Calculated properties

PET-MAD-S 1.6 (machine-learned potential) gives SnPb2Ge3 (I-4m2) (+3% uniaxial strain along [100]) a cell volume per atom of 31.5 Å3/atom.